Computed values

Zr$_3$PdPt$_2$Ga$_2$Al (space group Amm2, No. 38)
functional: DFT-r2SCAN
unscreened plasma frequency: 3.07 eV
root-mean-square Fermi velocity: 5.24 ×10⁵ m/s
λ × ρ$_0$: 27.7 ×10⁻¹⁶ Ω m²
plasma frequency along the direction where it is lowest: 0.85 eV
maximum plasma frequency: 5.16 eV
figure of merit ρλ along the optimal transport axis: 9.82 ×10⁻¹⁶ Ω m²

Ba3In2Sn7 (space group R-3m)
functional: DFT-r2SCAN
nearest-neighbour bond length d(In–Sn): 3.05 Å
Sn–Sn nearest-neighbor distance: 3.09 Å
nearest-neighbour bond length d(Ba–Sn): 3.75 Å
nearest-neighbour bond length d(Ba–In): 3.82 Å

NaZnInCl4 (space group P21/m)
functional: r2SCAN+rVV10
formation enthalpy: -1.49 eV atom⁻¹

PbZrBr$_6$ (space group C2/m, No. 12)
functional: r2SCAN+rVV10
CBM effective mass: 2.00 mₑ

VMo$_5$Si$_2$ (space group P$\bar{4}$m2, No. 115)
functional: DFT-r2SCAN
atomic volume: 14.3 Å³/atom

CuPt$_2$S$_4$ (space group P2/m, No. 10)
functional: DFT-r2SCAN
electron effective mass along a direction 2° from [100]: 0.26 mₑ
electron m* at 2° relative to the a–b plane normal: 0.29 mₑ
electron m* (∥ b): 0.50 mₑ

Tb(NO$_3$)$_3$ (space group P2$_1$/c, No. 14)
functional: r2SCAN+rVV10
atomic volume: 12.2 Å³/atom

KTl$_2$In$_3$F$_{12}$ (space group R$\bar{3}$m, No. 166)
functional: r2SCAN shifted to the HSE06 gap
photon energy at which the direct absorption coefficient reaches 1 μm⁻¹: 5.29 eV
calculated energy difference ΔE (absorption onset minus band gap): 0.15 eV
photon energy at which the direct absorption coefficient reaches 10 μm⁻¹: 5.56 eV
optical absorption coefficient for vertical transitions at a wavelength of 589 nm: 0.00 per μm
ideal solar cell efficiency for a 0.5 μm thick absorber with direct absorption only: 0.0 %